Calculated properties

* monoclinic Ga4In2N3Sb3 (space group Cm): DFT (PBEsol) energy of formation 0.03 eV per atom
* tetragonal HfTaN2 (space group P4/mmm): DFT (PBE) energy of formation -1.30 eV per atom
* K2Pb2Si2O7 (space group P-3): DFT (PBE) energy of formation -2.14 eV per atom
* tetragonal Sn2GaTaO6 (space group P4/mmm): SevenNet-l3i5 (machine-learned potential) energy of formation -1.83 eV per atom